According to PBEsol ΔSCF on r2SCAN+rVV10 geometries, a W atom (bonded to 6 F, and to As of the surface) of intact adsorbed WF6 on clean GaAs(110) (θ = 0.74 nm⁻²) (remark: not checked against measurements; less sure, as electrons probably drifted into a level that the hole pulls down; less sure for a transition metal in a compound) has an E_B(W 4f7/2) − E_B(W 4f7/2 of W bonded to 6 F in gas-phase WF6) of -4.60 eV.
According to HSE06 ΔSCF on r2SCAN+rVV10 geometries, a W atom (in Cl3HW; bonded to H and 3 Cl, and to 2 O of the surface) of the adsorbed product of the step O-WCl4* + AlHMe2 → O-WHCl3* + AlMe2Cl (earlier: WCl5 binds at O-H and loses Cl as HCl) on hydroxylated α-cristobalite SiO2(101) (single silanols, 4.9 OH/nm²) (θ = 0.61 nm⁻²) (remark: not checked against measurements; the product may have lower forms; less sure, as electrons probably drifted into a level that the hole pulls down; about the mean of a spin-split line; less sure for a transition metal in a compound) has an E_B(W 4f7/2) − E_B(W 4f7/2 of W bonded to 6 F in gas-phase WF6) of -5.63 eV.
At the HSE06 ΔSCF on r2SCAN+rVV10 geometries level, a W atom (in F6W; bonded to 6 F, and to O of the surface) of reacted WF6 (split into F5W (on O and Zn) and F (on Zn)) on fluorinated wurtzite ZnO(10-10) with 11.9 F per nm² (θ = 0.75 nm⁻²) (remark: not checked against measurements; the surface is metastable, as it has a lower form; other products may be lower; less sure, as electrons probably drifted into a level that the hole pulls down; less sure for a transition metal in a compound) shows an E_B(W 4f7/2) − E_B(W 4f7/2 of W bonded to 6 F in gas-phase WF6) of -1.85 eV.
According to r2SCAN ΔSCF on r2SCAN+rVV10 geometries, a W atom (in C8H19N2OW; bonded to 2 N and O, and to 2 O of the surface) of the adsorbed product of the step O-W(NtBu)2(NMe2)* + H2O → O-W(NtBu)2(OH)* + HNMe2 (earlier: W(NtBu)2(NMe2)2 binds at O-H and loses NMe2 as HNMe2) on (-111)-oriented monoclinic HfO2 after surface hydroxylation (2.3 × 10¹⁴ terminal and 2.3 × 10¹⁴ bridging OH groups/cm²) (θ = 0.76 nm⁻²) (remark: not checked against measurements; the product may have lower forms; less sure for a transition metal in a compound) has a core-level W 4f7/2 binding-energy shift (relative to W bonded to 4 N in gaseous W(NtBu)2(NMe2)2) of 1.00 eV, an initial-state part of the W 4f7/2 shift (relative to W bonded to 4 N in gaseous W(NtBu)2(NMe2)2) of 1.91 eV and a final-state (screening) part of the W 4f7/2 shift (relative to W bonded to 4 N in gaseous W(NtBu)2(NMe2)2) of -0.91 eV.
According to r2SCAN ΔSCF on r2SCAN+rVV10 geometries, a W atom (bonded to 5 Cl, and to O of the surface) of intact adsorbed WCl5 on O(2×1)/Mo(110) with threefold-hollow adsorption at θ_O = 0.5 (θ = 0.89 nm⁻²) (remark: not checked against measurements; partly dissociated, with a bond stretched by over 18%; at best metastable, as a reacted form is lower; about the mean of a spin-split line; may include a change of magnetic state; less sure for a transition metal in a compound) has an E_B(W 4f7/2) + Φ(adsorbate-free surface) − E_B(W 4f7/2 of W bonded to 6 F in gas-phase WF6) of -8.41 eV and a final-state (FS) term of the W 4f7/2 CLS (ref. W bound to 6 F in WF6 gas, adsorbate-free surface WF added) of -4.48 eV.
According to r2SCAN ΔSCF on r2SCAN+rVV10 geometries, a W atom (in F5W; bonded to 5 F, and to O of the surface) of the adsorbed product of the step O-H* + WF6 → O-WF5* + HF on hydroxylated rutile-phase SnO2(110) with 4.7 on-top OH and 4.7 bridging OH per square nanometre (θ = 0.78 nm⁻²) (remark: not checked against measurements; the product may have lower forms; less sure, as electrons probably drifted into a level that the hole pulls down; less sure for a transition metal in a compound) has an E_B(W 4f7/2) − E_B(W 4f7/2 of W bonded to 6 F in gas-phase WF6) of -3.28 eV and an electronic relaxation part of the tungsten 4f7/2 XPS shift, referenced to W attached to 6 F in WF6 vapour of -1.63 eV.